Computed values

At the PET-OMat-S (machine-learned potential) level, an Ag_Pd center (4-fold site) in orthorhombic Sc2IrPd3Si4 (C222) (site fraction 1/9) shows a substitution energy E_sub of 1.89 eV.

At the DFT (r2SCAN) level, a Ba_Sr center in orthorhombic Sr2IrPt3Ge4 (C222) (site fraction 1/6) shows a substitution energy E_sub of 0.40 eV.